First-principles data

| compound | case | theory | r(Sc–C) of the scissile bond [Å] | bond order (Mayer) of the Sc–C bond broken on going from reactants to products | r(Al–Cl) of the scissile bond [Å] | bond order (Mayer) of the Al–Cl bond broken on going from reactants to products | Sc-Cl bond distance (bond that forms during the reaction) [Å] | Mayer bond order of the new Sc–Cl bond made by the reaction |
|---|---|---|---|---|---|---|---|---|
| intermediate of the gas-phase ligand exchange ScCp2Cl + AlCl3 → ScCpCl2 + AlCpCl2 | in the singlet state, with the new bonds and those yet to be cleaved | ωB97X-D3(BJ) | 2.42 | 0.66 | 2.23 | 0.72 | 2.49 | 0.58 |